Calculated properties

Formula & Symmetry & Method & Remark & Minimum site-exchange energy of two unlike atoms [eV] \\
\hline
Zr-Co-Sn compound Zr4Co7Sn4 & R3m, rhombohedral & r2SCAN meta-GGA & another defect is cheaper & 2.57 \\